Calculated properties

PET-OMat-S (machine-learned potential) run on MoSi2-type Au2Al in I4/mmm, point defect Ge_Al, 1-in-16 replacement finished: energy of substitution = 1.28 eV
DFT-PBEsol run on half-Heusler TaCoSn, point defect Hf_Ta, 1-in-8 replacement finished: energy of substitution = -0.24 eV
hybrid DFT (HSE06) run on Ba2ZrSnO6 in Fm-3m, point defect Pb_Sn, 1-in-4 replacement finished: energy of substitution = 3.10 eV
r2SCAN+rVV10 run on Cu2Al3 in P-3m1, Sc substituting for Cu, 1 in 18 finished: energy of substitution = 2.20 eV
DFT (r2SCAN) run on IrAsTe in P213, point defect O_As, 1-in-8 replacement finished: energy of substitution = 1.66 eV
DFT (r2SCAN) run on BeTe in F-43m, point defect Pt_Be, 1-in-16 replacement finished: energy of substitution = 2.13 eV
SCAN run on Mg2Si in Fm-3m, Cl substituting for Si, 1 in 16 (remark: doubtful: it includes the strain energy of another functional's geometry) finished: energy of substitution = 0.09 eV
PET-OMat-S (machine-learned potential) run on FePd3 in P63/mmc, point defect Cu_Fe, 1-in-6 replacement finished: energy of substitution = 0.10 eV
DFT-PBEsol run on SrPd12 in Immm, point defect Ag_Pd (site 2 of 3), 1-in-24 replacement (remark: doubtful: it relaxed to a cell whose proportions differ from the given one's by over 8%) finished: energy of substitution = -0.25 eV
SevenNet-l3i5 (machine-learned potential) run on ScPd2Cu in P4/mmm, point defect Zn_Pd, 1-in-16 replacement finished: energy of substitution = 1.13 eV
DFT (LDA) run on TaS4 in C2/c, point defect I_S (site 4 of 4), 1-in-32 replacement (remark: doubtful: it includes the strain energy of another functional's geometry) finished: energy of substitution = 0.03 eV
MS-B86bl run on AlB2 in P6/mmm, Zn substituting for Al, 1 in 8 finished: energy of substitution = 0.78 eV
optPBE-vdW run on TiSTe in P2/m, Se substituting for Te, 1 in 8 (remark: doubtful: it includes the strain energy of another functional's geometry) finished: energy of substitution = -0.62 eV
r2SCAN+rVV10 run on TaCr2 in Fd-3m, Au substituting for Ta, 1 in 8 finished: energy of substitution = 1.22 eV
hybrid DFT (HSE06) run on spinel ZnGa2O4 in Fd-3m, Ni substituting for Zn, 1 in 4 (remark: doubtful: it includes the strain energy of another functional's geometry) finished: energy of substitution = 1.07 eV
DFT (r2SCAN) run on Ru in Fm-3m, Pd substituting for Ru, 1 in 27 finished: energy of substitution = 0.24 eV
AM05 run on Mg14CuBi in P-6m2, point defect Li_Mg (next to 12 Mg), 1-in-28 replacement (remark: doubtful: it includes the strain energy of another functional's geometry) finished: energy of substitution = -0.15 eV
optPBE-vdW run on Tl4ZrS4 in C2/m, point defect Cs_Tl (4-fold site), 1-in-12 replacement (remark: doubtful: it includes the strain energy of another functional's geometry) finished: energy of substitution = -1.31 eV
DFT (r2SCAN) run on W2Ti3V3Si8 in Pmm2, point defect Mo_W (next to 6 Si, 2 Ti and 4 W), 1-in-4 replacement finished: energy of substitution = -0.38 eV
PET-OMat-S (machine-learned potential) run on Au2Ag in Fddd, point defect Mg_Ag, 1-in-8 replacement finished: energy of substitution = -1.37 eV
hybrid DFT (HSE06) run on rhombohedral BaTiO3 in R3m, Ca substituting for Ba, 1 in 9 finished: energy of substitution = 0.22 eV
hybrid DFT (HSE06) run on bridgmanite (MgSiO3), point defect S_O (4-fold site), 1-in-24 replacement finished: energy of substitution = 6.47 eV
vdW-DF3-opt2 run on Nb6IrSn in Pm-3, point defect Sb_Sn, 1-in-4 replacement (remark: doubtful: it includes the strain energy of another functional's geometry) finished: energy of substitution = -0.01 eV
r2SCAN+D3(BJ)+SOC run on ZrSe2 in P4/nmm, point defect Bi_Se (8-fold site), 1-in-16 replacement finished: energy of substitution = 2.83 eV
PET-MAD-S 1.6 (machine-learned potential) run on TiNi2Al5 in P2/m, point defect In_Al (site 3 of 4), 1-in-20 replacement finished: energy of substitution = 0.93 eV
DFT-PBEsol run on ordered Ge2.5Si4.5C in Cm, point defect Ga_Si (site 6 of 9), 1-in-27 replacement finished: energy of substitution = 0.72 eV
DFT (r2SCAN) run on Zr4NiGe in I422, point defect Sn_Ge, 1-in-4 replacement finished: energy of substitution = 1.20 eV
DFT (r2SCAN) run on Hf3RhCu2Al3 in P31m, point defect Zn_Al, 1-in-9 replacement finished: energy of substitution = 0.85 eV
hybrid DFT (HSE06) run on baddeleyite-type TiO2, point defect Rh_Ti, 1-in-8 replacement (remark: doubtful: it includes the strain energy of another functional's geometry) finished: energy of substitution = 8.26 eV
hybrid DFT (HSE06) run on Zr2AuB2 in Cmmm, point defect Hf_Zr, 1-in-12 replacement finished: energy of substitution = 0.10 eV
r2SCAN+D3(BJ) run on Hf2Ti3N4 in P-3m1, point defect C_N (site 2 of 2), 1-in-16 replacement finished: energy of substitution = 1.51 eV
DFT-PBEsol run on Mo3Cr in Pm-3n, point defect Co_Cr, 1-in-8 replacement finished: energy of substitution = -0.21 eV